First-principles data

Q: What does r²SCAN+rVV10 give for a cluster of 5 Pd atoms on pristine, unpassivated wurtzite ZnO(10-10) (most stable 3D or vertical isomer)?
A: The shortest Pd-Pd distance in the cluster is 2.52 Å, the shortest interatomic distance to O in the surface is 2.20 Å, the overall charge state of the cluster from Bader charge analysis is 0.19 e, the total Hirshfeld spin moment of the cluster is 0.0 Bohr magnetons and the E_adh (vs. isolated cluster at its as-adsorbed geometry, positive if bound) is 5.91 eV.